Calculated properties

Formula; Case; Functional; Remark; Binding energy (positive if bound) relative to a free H atom (charge 0 before and after) [eV]; Binding energy (positive if bound) relative to a free H atom (charge -1 before and after) [eV]; Binding energy (positive if bound) relative to a free H atom (Fermi level at the VBM of 4H-SiC) [eV]; Binding energy (positive if bound) relative to a free H atom (Fermi level at mid-gap of 4H-SiC) [eV]
B_C–H complex near the interface between SiO₂ and the polar faces of 4H-SiC; at a depth of 6.4 Å in 4H-SiC, measured from interface 1 between its Si face (0001) and SiO₂; HISS; "one site in one model; not checked against measurements"; 2.78; -0.37; 2.60; 1.78